Calculated properties

Task: estimate the r²SCAN+D3(BJ) result for cupric oxide [#131].
Answer: density of states within about 0.2 eV of the Fermi level 0.554 states/eV per atom and mean Fermi velocity 2.961 10⁵ m/s

Q: What does PBE give for Ru [Fm-3m]?
A: The density of states within about 0.2 eV of the Fermi level is 1.099 states/eV per atom, the mean Fermi velocity is 6.714 10⁵ m/s, the shear modulus (Hill average) is 188.0 GPa, the Young's modulus (Hill average) is 469.5 GPa, the elastic constant C11 is 477.5 GPa and the elastic constant C12 is 228.6 GPa.
In the lab, Ru (P63/mmc) shows a shear modulus of 176 GPa and a Young's modulus of 414 GPa (static).

Task: estimate the PBE result for TiVSi₄ (titanium vanadium silicide) [#38] (-3% uniaxial strain along [001]).
Answer: density of states within about 0.2 eV of the Fermi level 0.518 states/eV per atom, energy relative to the unstrained cell 6.200 meV/atom and uniaxial stress, positive in tension -4.967 GPa

Q: What does PBEsol give for HfNiGeSi [Pm]?
A: The density of states within about 0.2 eV of the Fermi level is 0.521 states/eV per atom.

Task: estimate the WC result for CsB3C5 [Amm2].
Answer: density of states within about 0.2 eV of the Fermi level 0.184 states/eV per atom

Q: What does PBE give for AuCu₃ intermetallic [#166]?
A: The density of states within about 0.2 eV of the Fermi level is 0.299 states/eV per atom and the mean Fermi velocity is 10.68 10⁵ m/s.

Q: What does SCAN give for RuMoN₂ (ruthenium molybdenum nitride) [#123]?
A: The density of states within about 0.2 eV of the Fermi level is 0.897 states/eV per atom and the mean Fermi velocity is 3.176 10⁵ m/s.

Q: What does PBE give for TiWCr₂C₂ (titanium tungsten chromium carbide) [#99] (+1.5% uniaxial strain along [110])?
A: The density of states within about 0.2 eV of the Fermi level is 0.601 states/eV per atom.

Task: estimate the r²SCAN result for Li₂PdIn intermetallic [#216].
Answer: density of states within about 0.2 eV of the Fermi level 0.354 states/eV per atom and mean Fermi velocity 9.339 10⁵ m/s

Task: estimate the optB88-vdW result for ScHf₂Nb intermetallic [#25] (+1.5% biaxial strain in the (001) plane).
Answer: density of states within about 0.2 eV of the Fermi level 0.961 states/eV per atom and mean Fermi velocity 2.848 10⁵ m/s

Task: estimate the PBE+D3(BJ) result for SnPbGe2 [P-4m2] (+0.75% uniaxial strain along [100]).
Answer: density of states within about 0.2 eV of the Fermi level 0.134 states/eV per atom

Q: What does LDA give for Ru7Ag3 [P-6m2]?
A: The density of states within about 0.2 eV of the Fermi level is 0.661 states/eV per atom.